Ga2 S2 Se1 in R3m by HSE06+D3 -> atomic volume 20.5 Å³ per atom
I4 Mg1 Mo3 Te4 in R3m by r2SCAN+rVV10 -> maximum local magnetic moment 0.44 μ_B, spontaneous magnetization 0.00 T, ferromagnetic stabilization energy relative to the lowest competing magnetic order -2 meV per magnetic atom
Au2 Hg1 Se4 Sn1 in I4̄ by r2SCAN+rVV10 -> net spin moment 0.00 μB per atom
Al3 As3 Be1 Te1 in R3m by r²SCAN -> r2SCAN-calculated ε_inf 7.97
Mo1 W5 in Cmmm by r2SCAN+rVV10 -> ΔH_f 0.01 eV per atom
Fe2PdPt in P4/mmm, (101) surface by r²SCAN -> surface energy σ 2.09 J/m²
Bi3 Cl1 S4 in R3m by r²SCAN -> calculated minimum vertical gap between the valence and conduction bands 1.37 eV
Ga1 Ni6 Sc2 in C2/m by r²SCAN -> theoretical density 7.14 g/cm³, formation energy with respect to competing phases 50 meV per atom, cohesive energy (E_coh) 4.72 eV per atom, electronic density of states at the Fermi level N(E_F) 0.62 per eV per atom